Computed values

## monoclinic SiS2 (P21/c), +1.5% (100) biaxial strain
PBE+D3(BJ) results
longest distance from S to its first shell of neighbours: 2.151 Å
strain normal to the (100) plane: -0.620 %